NaYI₄ (P2/m, No. 10) | r2SCAN meta-GGA | total magnetic moment per atom: 0.00 μB/atom
LiCuTa₂O₆ (R3, No. 146) | r2SCAN meta-GGA | bulk modulus B: 173 GPa
tetragonal Mn2B (I4/mcm), (112) surface | r2SCAN meta-GGA | work function Φ: 4.04 eV
Cd₃TeS₂ (Cc, No. 9) | r2SCAN+rVV10 | total magnetic moment per atom: 0.00 μB/atom
Ba₂CaUO₆ (P2₁/c, No. 14) | r2SCAN meta-GGA | formation energy per atom: -3.39 eV/atom [observed: Ba2CaUO6 (perovskite type): formation enthalpy = -3295.8 kJ/mol (298.15 K, solution calorimetry)]
CsRuS₂ (C2/c, No. 15) | HSE06 hybrid DFT | theoretical band-gap energy: 1.15 eV
CaPd₄Ge₂ (P4₂/mnm, No. 136), (311) facet | r2SCAN meta-GGA | specific surface energy: 1.26 J/m²
Ba₃Zn₆Si₄TeO₂₀ (C2/m, No. 12) | r2SCAN meta-GGA | formation energy per atom: -2.45 eV/atom
Si2Te (P-1) | HSE06 hybrid DFT | theoretical direct band gap: 0.54 eV
ordered Sc₀.₁₂₅Ga₀.₈₇₅N (Cm, No. 8), H at an interstitial site | the study of a defect (r2SCAN, against HSE06's band edges) | defect formation energy (DFE) with E_F at the center of the band gap, under defect-favoring growth conditions: 0.96 eV
perovskite CaHfO₃, elements: metals | r2SCAN meta-GGA | lowest energy change on exchanging the positions of two dissimilar atoms: 2.39 eV
ZrTa₂N₄ (Cmcm, No. 63) | r2SCAN meta-GGA | ρ_calc: 10.80 g/cm^3 | ΔE vs. competing phases: 35 meV per atom | E_coh per atom: 7.27 eV/atom | electronic density of states at the Fermi level N(E_F): 0.43 per eV per atom
NaC₅H₂O₅N₃·2H₂O (P1̄, No. 2) | HSE06 hybrid DFT | theoretical band-gap energy: 3.16 eV
LuAg₈Zn₁₆Al₇O₃₂ (I4̄2m, No. 121) | r2SCANh | formation energy per atom: -1.84 eV/atom
ordered CaLaFeSn₀.₈₇₅Si₀.₁₂₅O₆ (P1, No. 1) | r2SCAN+U | average volume per atom: 12.2 Å^3/atom
CdAlSbS (R3m, No. 160), (112̄0) facet | r2SCAN+rVV10 | valence band maximum below the vacuum level: 5.29 eV
BaMg₃Ga₂ (C2/m, No. 12), Cl at an interstitial site | r2SCAN meta-GGA | binding energy of a single interstitial Cl atom: 2.07 eV | partial atomic volume of a single added Cl atom: 29.6 Å³ | change in total cell magnetisation on addition of one chlorine atom: 0.00 Bohr magnetons
CaMo₂O₄ (I4₁/amd, No. 141) | r2SCAN+U | ρ_calc: 5.51 g/cm^3
Cu₄Sn (I4/m, No. 87) | r2SCAN meta-GGA | ρ_calc: 9.19 g/cm^3 | ΔE vs. competing phases: 50 meV per atom | E_coh per atom: 3.72 eV/atom | electronic density of states at the Fermi level N(E_F): 0.24 per eV per atom
Na₂Ni₃O₅ (P1̄, No. 2) | r2SCAN+U | bulk modulus B: 131 GPa
stannite-type Cu₂HgGeTe₄, (001) facet, sites: 1 | RPA, on RPBE's structures | H adsorption energy (RPA): 1.40 eV
TaRuSi (P6̄2m, No. 189), no spin | r2SCAN meta-GGA | formation energy per atom: -0.68 eV/atom
X1-Gd₂SiO₅ | r2SCAN meta-GGA | average volume per atom: 12.9 Å^3/atom
ordered Mg₀.₅Hg₀.₂₅Zn₀.₂₅Te₀.₀₆₂₅S₀.₉₃₇₅ (Cm, No. 8), (100) facet | r2SCAN meta-GGA | specific surface energy: 0.55 J/m²